Computed values

Formula	Case	Functional	Remark	Result
Pca2₁ HfO2 with In on 3.12% and Ta on 3.12% of the cation sites	zero stress, one Hf30InTaO64 SQS supercell, coherent switching path through the t-phase	r2SCAN meta-GGA	not checked against measurements	switching barrier 87.1 meV per formula unit; energy of the reversed state relative to the start, with the dopants left in place -0.7 meV per formula unit; spontaneous polarization (half the charge switched along c) 51.8 μC/cm²
polar Pca2₁ phase of ZrO2 with 3.12 cat.% Ca and compensating vacancies on 1.56% of O sites	(001) thin film, in-plane biaxial strain +2%, one Zr31CaO63 quasirandom supercell, homogeneous ferroelectric switching along the Pbcm path in which O²⁻ penetrates the cation planes	r2SCAN+rVV10	not checked against measurements	switching barrier 137.8 meV per formula unit; energy of the reversed state relative to the start, with the dopants left in place 0.0 meV per formula unit; spontaneous polarization (half the charge switched along c) 68.3 μC/cm²
polar orthorhombic ZrO2 (space group 29) with a cation-site Ti fraction of 6.25%	ε = -2% (biaxial), (001) film, Zr30Ti2O64 SQS supercell, uniform P reversal along the tetragonal-mediated path	DFT (PBEsol)	not checked against measurements	switching barrier 44.2 meV per formula unit; energy of the reversed state relative to the start, with the dopants left in place 2.5 meV per formula unit; spontaneous polarization (half the charge switched along c) 62.0 μC/cm²
wurtzite Al0.67Sc0.33N with P on 8.33% of the anion sites	stress-free, one quasi-random Al32Sc16P4N44 cell, uniform polarization reversal through the layered hexagonal structure	DFT (PBEsol)	not checked against measurements	switching barrier 146.8 meV per formula unit; energy of the reversed state relative to the start, with the dopants left in place 9.3 meV per formula unit; spontaneous polarization (half the charge switched along c) 103.8 μC/cm²
Pca2₁ HfO2 with Lu on 3.12% and Nb on 3.12% of the cation sites	zero external stress, single Hf30LuNbO64 SQS cell, lowest-lying free (unconstrained) switching path found, 32-f.u. cell	r2SCAN+rVV10	not checked against measurements	switching barrier 58.9 meV per formula unit
polar Pca2₁ phase of Hf0.5Zr0.5O2 with 6.25 cat.% Mg and compensating vacancies on 3.12% of O sites	unstressed, a single quasi-random Hf15Zr15Mg2O62 supercell, uniform P reversal in which polar and spacer layers trade places	HSE06 on r2SCAN+rVV10 geometries	not checked against measurements	switching barrier 51.1 meV per formula unit
wurtzite AlN with Zn on 16.7% of the cation sites and Zr on 16.7% of the cation sites	stress-free, one quasi-random Al32Zn8Zr8N48 cell, lowest unconstrained path found for polarization reversal in 48 formula units	DFT (PBEsol)	not checked against measurements	switching barrier 66.6 meV per formula unit
polar orthorhombic (Pca21) HfO2 with Ba on 3.12% of the cation sites and compensating vacancies on 1.56% of the O sites	(111) film at -1% biaxial strain, one quasi-random Hf31BaO63 cell, uniform polarization reversal with oxygen crossing the cation planes, through Pbcm	DFT (PBEsol)	not checked against measurements	switching barrier 151.2 meV per formula unit; energy of the reversed state relative to the start, with the dopants left in place -2.3 meV per formula unit; spontaneous polarization (half the charge switched along c) 63.7 μC/cm²
polar orthorhombic Hf0.5Zr0.5O2 (space group 29) with a cation-site Ti fraction of 6.25%	ε = +1% (biaxial), (111) film, Hf15Zr15Ti2O64 SQS supercell, uniform P reversal along the tetragonal-mediated path	DFT (PBEsol)	not checked against measurements	switching barrier 53.9 meV per formula unit; energy of the reversed state relative to the start, with the dopants left in place 3.2 meV per formula unit; spontaneous polarization (half the charge switched along c) 51.0 μC/cm²
wurtzite GaN with Y on 16.7% of the cation sites	(0001) film at -2% biaxial strain, one quasi-random Ga40Y8N48 cell, lowest unconstrained path found for polarization reversal in 48 formula units	DFT (PBEsol)	not checked against measurements	switching barrier 91.3 meV per formula unit
polar Pca2₁ phase of HfO2 with 3.12 cat.% Sr and compensating vacancies on 1.56% of O sites	ε = +1% (biaxial), (111) film, Hf31SrO63 SQS supercell, uniform P reversal along the tetragonal-mediated path	HSE06 on r2SCAN+rVV10 geometries	not checked against measurements; the tetragonal structure is distorted	switching barrier 60.1 meV per formula unit
wurtzite GaN with Gd on 16.7% of the cation sites	(0001) film at -1% biaxial strain, one quasi-random Ga40Gd8N48 cell, uniform polarization reversal through the layered hexagonal structure	DFT (PBEsol)	not checked against measurements	switching barrier 473.2 meV per formula unit; energy of the reversed state relative to the start, with the dopants left in place 4.6 meV per formula unit